- non-crystalline Ga-Zn oxide of metal composition Ga:Zn = 1:2, O atom (bonded to 3 Zn; 3.21 Å from the defect) at interstitial H (charge -1; as H on metal; nearest metals Zn at 1.6 Å, Ga at 2.9 Å, Zn at 3.0 Å, Zn at 3.2 Å and Ga at 3.4 Å): r²SCAN (remark: not checked against measurements; a learned potential made the glass; usually not the lowest form at this charge; without the cell's charged background, about 0.2 eV higher per unit of positive charge; with the core hole its sign may differ) ΔE_B(O 1s, initial state) with respect to the pristine-film O average -0.57 eV, ΔE_B(O 1s, initial state) with respect to the same site in the defect-free cell -0.32 eV
- amorphous multicomponent oxide with In, Ga and Zn cations in a mole ratio of 3:2:1, O atom (bonded to 2 In, 1 Ga and 1 Zn; 2.56 Å from the defect) at an O vacancy (charge +2; the missing O was bonded to 2 In and 1 Ga; nearest metals Ga at 2.3 Å, In at 2.5 Å, In at 2.6 Å, Zn at 2.9 Å and In at 3.1 Å): r²SCAN (remark: not checked against measurements; a learned potential made the glass; without the cell's charged background, about 0.2 eV higher per unit of positive charge; with the core hole its sign may differ) ΔE_B(O 1s, initial state) with respect to the pristine-film O average 0.34 eV, ΔE_B(O 1s, initial state) with respect to the same site in the defect-free cell -0.04 eV
- amorphous multicomponent oxide with In, Ga and Zn cations in a mole ratio of 3:1:1, O atom (bonded to 1 In, 1 Ga and 1 Zn; 2.90 Å from the defect) at interstitial H (charge -1; as a hydroxyl; nearest metals Zn at 2.6 Å, In at 2.9 Å, In at 2.9 Å, Ga at 3.0 Å and In at 3.1 Å): r²SCAN (remark: not checked against measurements; a learned potential made the glass; it may ionize in a larger cell; metals trap two of the electrons, and in HSE06 such forms are almost never as stable as charge +1; without the cell's charged background, about 0.2 eV higher per unit of positive charge; with the core hole its sign may differ) ΔE_B(O 1s, initial state) with respect to the pristine-film O average -0.02 eV, ΔE_B(O 1s, initial state) with respect to the same site in the defect-free cell -0.02 eV
- amorphous In-Zn oxide (In:Zn = 2:1), O atom (of a hydroxyl; neighbours In at 2.14 Å (which has 5 O), In at 2.24 Å (6 O); H at 0.992 Å; 0.99 Å from the defect) at two interstitial H from a split H2 (charge 0; as one H on metal and a hydroxyl; the metals nearest to either H are Zn at 1.6 Å, Zn at 1.7 Å, In at 2.6 Å, Zn at 2.6 Å and In at 2.6 Å): r²SCAN (remark: not checked against measurements; a learned potential made the glass; with the core hole its sign may differ) ΔE_B(O 1s, initial state) with respect to the pristine-film O average 0.57 eV, ΔE_B(O 1s, initial state) with respect to the same site in the defect-free cell 0.83 eV
- a-Ga2O3, O atom (bonded to 3 Ga; 2.88 Å from the defect) (the lower in shift of 2 such) at an O vacancy holding one H (charge -1; as H on metal; the missing O was bonded to 3 Ga; nearest metals Ga at 1.6 Å, Ga at 1.9 Å, Ga at 2.1 Å, Ga at 3.2 Å and Ga at 3.4 Å): r²SCAN (remark: not checked against measurements; a learned potential made the glass; metals trap two of the electrons; without the cell's charged background, about 0.2 eV higher per unit of positive charge; with the core hole its sign may differ) ΔE_B(O 1s, initial state) with respect to the pristine-film O average -0.32 eV, ΔE_B(O 1s, initial state) with respect to the same site in the defect-free cell -0.05 eV
- a-InGaZnO4, O atom (bonded to 4 In; 3.67 Å from the defect) at an O vacancy with one H 4.1 Å away (charge -1; as H on metal; the missing O was bonded to 2 Ga and 1 Zn; the metals nearest to the vacant site are In at 2.0 Å, In at 2.1 Å, In at 2.4 Å, Ga at 2.8 Å and Ga at 3.5 Å): r²SCAN (remark: not checked against measurements; a learned potential made the glass; it may ionize in a larger cell; metals trap two of the electrons, and in HSE06 such forms are almost never as stable as charge +1; without the cell's charged background, about 0.2 eV higher per unit of positive charge; with the core hole its sign may differ) ΔE_B(O 1s, initial state) with respect to the pristine-film O average 0.14 eV, ΔE_B(O 1s, initial state) with respect to the same site in the defect-free cell 0.13 eV
- amorphous In-Ga oxide (In:Ga = 2:1), O atom (bonded to 3 In; 2.59 Å from the defect) at an O vacancy holding two H (charge 0; as two H on metals; the missing O was bonded to 1 In and 2 Ga; nearest metals Ga at 2.0 Å, Ga at 2.1 Å, In at 2.4 Å, In at 2.9 Å and Ga at 3.6 Å): r²SCAN (remark: not checked against measurements; a learned potential made the glass; with the core hole its sign may differ) ΔE_B(O 1s, initial state) with respect to the pristine-film O average -0.56 eV, ΔE_B(O 1s, initial state) with respect to the same site in the defect-free cell 0.02 eV
- amorphous In-Ga-Zn oxide (In:Ga:Zn = 2:1:2), O atom (bonded to 1 In, 1 Ga and 1 Zn; to 2 Ga and 1 Zn without the defect; 2.23 Å from the defect) at interstitial H (charge -1; as H on metal; nearest metals Ga at 1.6 Å, Ga at 1.9 Å, Zn at 3.1 Å, In at 3.1 Å and Ga at 3.4 Å): r²SCAN (remark: not checked against measurements; a learned potential made the glass; usually not the lowest form at this charge; includes a lasting rearrangement of the glass; without the cell's charged background, about 0.2 eV higher per unit of positive charge; with the core hole its sign may differ) ΔE_B(O 1s, initial state) with respect to the pristine-film O average -0.62 eV, ΔE_B(O 1s, initial state) with respect to the same site in the defect-free cell -0.90 eV
- non-crystalline Ga-Zn oxide of metal composition Ga:Zn = 2:1, O atom (bonded to 1 Ga and 2 Zn; 3.09 Å from the defect) at an O vacancy (charge 0; the missing O was bonded to 2 Ga and 2 Zn; nearest metals Zn at 1.6 Å, Zn at 1.6 Å, Ga at 1.9 Å, Ga at 2.5 Å and Ga at 3.5 Å): r²SCAN (remark: not checked against measurements; a learned potential made the glass; with the core hole its sign may differ) ΔE_B(O 1s, initial state) with respect to the pristine-film O average -0.54 eV, ΔE_B(O 1s, initial state) with respect to the same site in the defect-free cell 0.16 eV
- non-crystalline Ga-Zn oxide of metal composition Ga:Zn = 5:1, O atom (bonded to 3 Ga; 3.53 Å from the defect) at interstitial H (charge -1; as a hydroxyl; nearest metals Ga at 2.4 Å, Ga at 2.6 Å, Zn at 2.7 Å, Ga at 3.0 Å and Ga at 3.2 Å): r²SCAN (remark: not checked against measurements; a learned potential made the glass; metals trap two of the electrons; includes a lasting rearrangement of the glass; without the cell's charged background, about 0.2 eV higher per unit of positive charge; with the core hole its sign may differ) ΔE_B(O 1s, initial state) with respect to the pristine-film O average -0.32 eV, ΔE_B(O 1s, initial state) with respect to the same site in the defect-free cell -0.51 eV
- amorphous In-Ga oxide (In:Ga = 1:5), O atom (bonded to 3 Ga; 2.96 Å from the defect) at interstitial H (charge -1; as H on metal; nearest metals Ga at 1.6 Å, In at 2.3 Å, Ga at 3.0 Å, In at 3.1 Å and Ga at 3.2 Å): r²SCAN (remark: not checked against measurements; a learned potential made the glass; usually not the lowest form at this charge; without the cell's charged background, about 0.2 eV higher per unit of positive charge; with the core hole its sign may differ) ΔE_B(O 1s, initial state) with respect to the pristine-film O average 0.40 eV, ΔE_B(O 1s, initial state) with respect to the same site in the defect-free cell -0.06 eV
- amorphous In-Ga-Zn oxide (In:Ga:Zn = 4:1:1), O atom (bonded to 3 In and 1 Zn; 3.54 Å from the defect) at interstitial H (charge -1; as H on metal; nearest metals In at 1.8 Å, In at 2.1 Å, Zn at 3.0 Å, In at 3.1 Å and In at 3.4 Å): r²SCAN (remark: not checked against measurements; a learned potential made the glass; usually not the lowest form at this charge; without the cell's charged background, about 0.2 eV higher per unit of positive charge; with the core hole its sign may differ) ΔE_B(O 1s, initial state) with respect to the pristine-film O average 0.28 eV, ΔE_B(O 1s, initial state) with respect to the same site in the defect-free cell 0.08 eV
- amorphous multicomponent oxide with In, Ga and Zn cations in a mole ratio of 2:1:3, O atom (bonded to 2 In and 1 Zn; 2.68 Å from the defect) at an O vacancy (charge +2; the missing O was bonded to 3 In and 1 Zn; nearest metals In at 2.1 Å, In at 2.4 Å, In at 2.7 Å, Zn at 2.8 Å and Zn at 3.4 Å): r²SCAN (remark: not checked against measurements; a learned potential made the glass; includes a lasting rearrangement of the glass; without the cell's charged background, about 0.2 eV higher per unit of positive charge; with the core hole its sign may differ) ΔE_B(O 1s, initial state) with respect to the pristine-film O average 0.22 eV, ΔE_B(O 1s, initial state) with respect to the same site in the defect-free cell 0.03 eV
- amorphous multicomponent oxide with In, Ga and Zn cations in a mole ratio of 1:3:6, O atom (bonded to 4 Zn; 3.44 Å from the defect) at an O vacancy (charge 0; the missing O was bonded to 1 Ga and 3 Zn; nearest metals Ga at 1.6 Å, Zn at 1.7 Å, Zn at 1.8 Å, Zn at 2.7 Å and Zn at 3.0 Å): r²SCAN (remark: not checked against measurements; a learned potential made the glass; with the core hole its sign may differ) ΔE_B(O 1s, initial state) with respect to the pristine-film O average 0.06 eV, ΔE_B(O 1s, initial state) with respect to the same site in the defect-free cell 0.04 eV
- amorphous In-Ga-Zn oxide (In:Ga:Zn = 5:1:3), O atom (bonded to 4 In; 2.88 Å from the defect) at an O vacancy holding one H (charge +1; as H on metal; the missing O was bonded to 4 In; nearest metals In at 2.0 Å, In at 2.0 Å, In at 2.3 Å, In at 3.6 Å and In at 3.6 Å): r²SCAN (remark: not checked against measurements; a learned potential made the glass; without the cell's charged background, about 0.2 eV higher per unit of positive charge; with the core hole its sign may differ) ΔE_B(O 1s, initial state) with respect to the pristine-film O average 0.42 eV, ΔE_B(O 1s, initial state) with respect to the same site in the defect-free cell 0.23 eV
- amorphous In2O3, O atom (neighbours In at 2.10 Å (which has 5 O), In at 2.18 Å (5 O), In at 2.19 Å (3 O), In at 2.29 Å (5 O); 2.51 Å from the defect) at an O vacancy holding two H (charge 0; as two H on metals; the missing O was bonded to 4 In; nearest metals In at 2.1 Å, In at 2.2 Å, In at 2.4 Å, In at 2.9 Å and In at 3.9 Å): r²SCAN (remark: not checked against measurements; a learned potential made the glass; with the core hole its sign may differ) ΔE_B(O 1s, initial state) with respect to the pristine-film O average 0.30 eV, ΔE_B(O 1s, initial state) with respect to the same site in the defect-free cell -0.43 eV
- non-crystalline Ga-Zn oxide of metal composition Ga:Zn = 1:5, O atom (bonded to 1 Ga and 2 Zn; 3.69 Å from the defect) at interstitial H (charge -1; as a hydroxyl; nearest metals Zn at 2.4 Å, Zn at 2.5 Å, Zn at 2.5 Å, Zn at 2.6 Å and Ga at 2.8 Å): r²SCAN (remark: not checked against measurements; a learned potential made the glass; metals trap two of the electrons, and in HSE06 such forms are almost never as stable as charge +1; includes a lasting rearrangement of the glass; without the cell's charged background, about 0.2 eV higher per unit of positive charge; with the core hole its sign may differ) ΔE_B(O 1s, initial state) with respect to the pristine-film O average -0.09 eV, ΔE_B(O 1s, initial state) with respect to the same site in the defect-free cell 0.15 eV
- amorphous In-Ga-Zn oxide (In:Ga:Zn = 2:3:1), O atom (bonded to 1 In and 2 Ga; 3.63 Å from the defect) at interstitial H (charge -1; as a hydroxyl; nearest metals In at 2.6 Å, In at 2.7 Å, In at 2.7 Å, In at 2.8 Å and In at 2.9 Å): r²SCAN (remark: not checked against measurements; a learned potential made the glass; it may ionize in a larger cell; metals trap two of the electrons, and in HSE06 such forms are almost never as stable as charge +1; includes a lasting rearrangement of the glass; without the cell's charged background, about 0.2 eV higher per unit of positive charge; with the core hole its sign may differ) ΔE_B(O 1s, initial state) with respect to the pristine-film O average -0.43 eV, ΔE_B(O 1s, initial state) with respect to the same site in the defect-free cell -0.10 eV
- amorphous In-Zn oxide (In:Zn = 1:1), O atom (bonded to 1 In and 2 Zn; to 2 In and 2 Zn without the defect; 3.81 Å from the defect) at interstitial H (charge -1; as a hydroxyl; nearest metals Zn at 2.4 Å, Zn at 2.5 Å, Zn at 2.8 Å, Zn at 2.8 Å and Zn at 2.8 Å): r²SCAN (remark: not checked against measurements; a learned potential made the glass; it may ionize in a larger cell; metals trap two of the electrons, and in HSE06 such forms are almost never as stable as charge +1; without the cell's charged background, about 0.2 eV higher per unit of positive charge; with the core hole its sign may differ) ΔE_B(O 1s, initial state) with respect to the pristine-film O average -0.18 eV, ΔE_B(O 1s, initial state) with respect to the same site in the defect-free cell -0.32 eV
- non-crystalline In-Zn oxide of metal composition In:Zn = 5:1, O atom (bonded to 3 In; 3.62 Å from the defect) at an O vacancy (charge 0; the missing O was bonded to 4 In; nearest metals In at 1.9 Å, In at 2.3 Å, In at 2.5 Å, In at 2.7 Å and Zn at 3.1 Å): r²SCAN (remark: not checked against measurements; a learned potential made the glass; it may ionize in a larger cell; with the core hole its sign may differ) ΔE_B(O 1s, initial state) with respect to the pristine-film O average -0.23 eV, ΔE_B(O 1s, initial state) with respect to the same site in the defect-free cell -0.20 eV
- non-crystalline In-Ga oxide of metal composition In:Ga = 1:2, O atom (bonded to 3 In; 2.98 Å from the defect) at interstitial H (charge -1; as a hydroxyl; nearest metals In at 2.5 Å, In at 2.5 Å, In at 2.5 Å, Ga at 2.9 Å and Ga at 3.1 Å): r²SCAN (remark: not checked against measurements; a learned potential made the glass; metals trap two of the electrons, and in HSE06 such forms are almost never as stable as charge +1; includes a lasting rearrangement of the glass; without the cell's charged background, about 0.2 eV higher per unit of positive charge; with the core hole its sign may differ) ΔE_B(O 1s, initial state) with respect to the pristine-film O average 0.05 eV, ΔE_B(O 1s, initial state) with respect to the same site in the defect-free cell 0.09 eV
- amorphous multicomponent oxide with In, Ga and Zn cations in a mole ratio of 1:1:2, O atom (bonded to 3 In and 1 Zn; 3.00 Å from the defect) at an O vacancy (charge +2; the missing O was bonded to 4 Zn; nearest metals Zn at 1.9 Å, Zn at 2.2 Å, Zn at 2.4 Å, Zn at 2.7 Å and Zn at 2.9 Å): r²SCAN (remark: not checked against measurements; a learned potential made the glass; without the cell's charged background, about 0.2 eV higher per unit of positive charge; with the core hole its sign may differ) ΔE_B(O 1s, initial state) with respect to the pristine-film O average 0.44 eV, ΔE_B(O 1s, initial state) with respect to the same site in the defect-free cell 0.11 eV
- amorphous In-Zn oxide (In:Zn = 1:5), O atom (bonded to 4 Zn; 3.02 Å from the defect) at an O vacancy (charge 0; the missing O was bonded to 4 Zn; nearest metals Zn at 1.6 Å, Zn at 1.7 Å, Zn at 1.8 Å, Zn at 2.5 Å and In at 3.0 Å): r²SCAN (remark: not checked against measurements; a learned potential made the glass; it may ionize in a larger cell; with the core hole its sign may differ) ΔE_B(O 1s, initial state) with respect to the pristine-film O average 0.07 eV, ΔE_B(O 1s, initial state) with respect to the same site in the defect-free cell 0.00 eV
- amorphous In-Ga-Zn oxide (In:Ga:Zn = 1:4:1), O atom (bonded to 2 Ga and 1 Zn; 3.26 Å from the defect) at interstitial H (charge +1; as a hydroxyl; nearest metals Ga at 2.4 Å, In at 2.7 Å, Ga at 3.0 Å, Zn at 3.1 Å and Ga at 3.4 Å): r²SCAN (remark: not checked against measurements; a learned potential made the glass; without the cell's charged background, about 0.2 eV higher per unit of positive charge; with the core hole its sign may differ) ΔE_B(O 1s, initial state) with respect to the pristine-film O average 0.15 eV, ΔE_B(O 1s, initial state) with respect to the same site in the defect-free cell 0.18 eV